Compound	Symmetry	System	Theory	Remark	Result
monoclinic HfO2	P21/c	Ca on Hf's site next to N on O's site, charge 0, spin 1/2, on the O site with 3 Hf at a mean 2.08 Å, about C1 symmetry, nucleus: Hf with 6 O at 2.05 to 2.25 Å and 1 N at 2.40 Å, 2.4 Å from the atom with the most spin	r²SCAN on HSE06 geometries	the isotropic part lacks core polarization	isotropic ¹⁷⁷Hf hyperfine coupling a -12.2 MHz; axial ¹⁷⁷Hf hyperfine coupling b (A∥ = a + 2b) 1.43 MHz
diamond cubic silicon	No. 227	Au at a substitutional site neighboring Li at an interstitial site, charge +1, spin 3/2, about C3v symmetry, nucleus: Li with 9 Si at 2.45 to 2.77 Å and 1 Au at 2.47 Å, part of the defect, 2.47 Å from the atom with the most spin	DD-PBE0 on HSE06 geometries	the ground state is unsure	isotropic ⁷Li hyperfine coupling a 4.55 MHz; axial ⁷Li hyperfine coupling b (A∥ = a + 2b) 0.45 MHz; quadrupole coupling eQVzz/h of ⁷Li 0.09 MHz; net spin on the atom (in its Voronoi cell) 0.067 electrons